First-principles data

substitutional fluorine impurity (F_O) in amorphous In-Ga-Zn-O of composition In:Ga:Zn = 3:1:2, mean over sites / HSE (remark: a learned potential made the glass; not checked against measurements; a lower hop is often missed; one hop doesn't show how mobile it is; the sites that gave a value needn't be typical) / lowest single-hop barrier (charge +1, F moves to another place): 1.17 eV